Crystal & Symmetry & Case & Method & Remark & Result \\
\hline
AgInSn2 & Pmm2 & - & PBEsol & doubtful & density of states within about 0.2 eV of the Fermi level 0.371 states/eV per atom \\
MAX-phase Hf2AlC & - & - & r2SCAN & - & density of states within about 0.2 eV of the Fermi level 0.283 states/eV per atom \\
Ag5Sn & R32 & +3.6% biaxial strain in the (10-10) plane, other dimensions held & vdW-DF-cx & - & density of states within about 0.2 eV of the Fermi level 0.280 states/eV per atom; energy relative to the unstrained cell 28.45 meV/atom; mean in-plane stress, positive in tension 6.268 GPa \\
CoNi2Cd3 & P4/mmm & on the lattice of CoNi2Ga3 & HSE06 & - & density of states within about 0.2 eV of the Fermi level 0.332 states/eV per atom \\
CaScTaIr2 & I-4m2 & - & HSE06 & - & density of states within about 0.2 eV of the Fermi level 0.527 states/eV per atom \\
Ta3W5 & I-4m2 & - & PBEsol & - & density of states within about 0.2 eV of the Fermi level 0.420 states/eV per atom; shear modulus (Hill average) 116.0 GPa; Young's modulus (Hill average) 305.7 GPa; elastic constant C11 428.6 GPa; elastic constant C12 218.2 GPa; elastic constant C13 192.2 GPa \\
W3V & P4/mmm & - & PBEsol & doubtful & density of states within about 0.2 eV of the Fermi level 0.394 states/eV per atom \\
CaY2P & R-3m & - & HISS+SOC & - & density of states within about 0.2 eV of the Fermi level 0.699 states/eV per atom; mean Fermi velocity 2.879 10⁵ m/s \\